Simulation summary

- CuPmPBr (space group #166): r2SCAN+rVV10 shortest Cu–P bond length 2.38 Å, shortest Pm–P bond length 2.81 Å, shortest Pm–Br bond length 3.00 Å
- HfKPS5 (space group #12): DFT-HSE06 calculated direct band gap 3.11 eV, calculated electronic band gap Eg with SOC included 2.96 eV, calculated spin-orbit-corrected direct band-gap energy 3.12 eV
- RhGeRuO6 (space group #102): DFT-r2SCAN avg. Bader charge (Rh) 1.64 e, avg. Bader charge (Ge) 2.53 e, avg. Bader charge (Ru) 1.98 e, avg. Bader charge (O) -1.03 e
- Zn5IrY6 (space group #65): DFT-r2SCAN shortest Y–Ir bond length 2.97 Å, shortest Y–Zn bond length 3.01 Å